WS2O (space group P4/mmm, No. 123)
functional: PET-OMAD-S (machine-learned potential)
remark: doubtful: the cell and its end members may not have kept one structure
energy of mixing from WO3 and WS3 in the Pm-3m structure: -3.284 meV/atom